Task: estimate the PBEsol on rescaled r²SCAN geometries result for an unsupported 1.76-nm-thick nanosheet with (100) faces, made of TaN in Fm-3m (number of atomic layers N = 8) (remark: this method missed its lab check on elements' work functions).
Answer: electron work function 3.24 eV